First-principles data

slab model of the orthorhombic Pca21 ZrO2 (100) surface (free-standing, 3 cation layers), bulk P ∥ c, clean slab; r2SCAN+rVV10 (remark: not checked against measurements; it may have no barrier to the lower form; only metastable); mean bond length in cation layer 1 (counted from the face with the higher vacuum level): 2.053 Å; mean bond length in cation layer 2 (counted from the face with the higher vacuum level): 2.124 Å; mean bond length in cation layer 3 (counted from the face with the higher vacuum level): 2.060 Å
(110) slab in vacuum with 4 cation layers cleaved from bulk α-PbO2-type TiO2 (space group Pbcn), orientation given for a 4.5 × 5.5 × 4.9 Å bulk cell, each surface carrying 3 adsorbed H2O per 35 Å²; r2SCAN+rVV10 (remark: not checked against measurements; some molecules are loosely bound and turn easily; sensitive to the arrangement of H); mean bond length in cation layer 1 (counted from the face with the higher vacuum level): 1.939 Å; mean bond length in cation layer 2 (counted from the face with the higher vacuum level): 1.941 Å; mean bond length in cation layer 3 (counted from the face with the higher vacuum level): 1.941 Å; mean bond length in cation layer 4 (counted from the face with the higher vacuum level): 1.937 Å
freestanding (100)-oriented nonpolar Pbcn Hf0.5Zr0.5O2 thin film with a thickness of 6 cation layers, indexed with a = 4.9 Å, b = 5.7 Å, c = 5.2 Å, alternating Hf/Zr planes, -3% in-plane biaxial strain, unpassivated; r2SCAN+rVV10 (remark: not checked against measurements; it may have no barrier to the lower form; only metastable); mean bond length in cation layer 1 (counted from the face with the higher vacuum level): 2.059 Å; mean bond length in cation layer 2 (counted from the face with the higher vacuum level): 2.132 Å; mean bond length in cation layer 3 (counted from the face with the higher vacuum level): 2.094 Å; mean bond length in cation layer 4 (counted from the face with the higher vacuum level): 2.096 Å; mean bond length in cation layer 5 (counted from the face with the higher vacuum level): 2.146 Å; mean bond length in cation layer 6 (counted from the face with the higher vacuum level): 2.074 Å